{"compound": "clean InP(110)", "system": "reaction Si2H6(g) → SiH3* + SiH3* (dissociative adsorption; SiH3 goes to the In atom and SiH3 to the P atom) at two top atoms that face each other across a trough (bare In and bare P), 1.47 nm² cell", "method": "r2SCAN+rVV10", "saddle-point distance R(Si···In) of the bond formed in the reaction [Å]": 2.93, "saddle-point distance R(Si···P) of the bond formed in the reaction [Å]": 2.56, "Si-Si distance at the transition state (a bond that the reaction breaks) [Å]": 2.59}